We ran DFT-LDA on Al₄S₅Se in Cm (remark: doubtful: it includes the strain energy of another functional's geometry) and found that its energy relative to the composition-weighted average of Al₂Se₃ and Al₂S₃ in their P3m1 forms is 1.485 meV/atom.

When Al4Se3S3 in Cm is calculated with r²SCAN0 (remark: doubtful: it includes the strain energy of another functional's geometry), the energy relative to the composition-weighted average of Al₂Se₃ and Al₂S₃ in their P3m1 forms is 12.16 meV/atom.